r2SCAN run on Ba₄InIrO₈(111) (Cmmm, no. 65), O-terminated, with 2 Ba beneath finished: surface energy = 0.9 J/m²
DD-RSH-CAM run on Mg2C3 (C2/m), C vacancy, site 2a at 0 0 0 (remark: further charges may be stable) finished: transition level above valence band (-1/-2) = 2.05 eV, transition level below conduction band (-1/-2) = 0.56 eV